When ScMnGe in I4/mmm is calculated with HSE06 (remark: doubtful: it includes the strain energy of another functional's geometry), the energy of formation is -0.41 eV per atom.

When HfTaCN in P3m1 is calculated with r2SCAN, the energy of formation is -1.21 eV per atom.

When HMgOF in Pmn2_1 is calculated with r²SCAN-L, the energy of formation is -2.54 eV per atom.

When Ga on the Si site (Ga_Si) (next to 5 Si, 1 V and 4 W) in VWSi4 in P4/mmm (1-in-16 replacement) is calculated with PBEsol, the density of states within about 0.4 eV of the Fermi level is 0.339 states/eV per atom.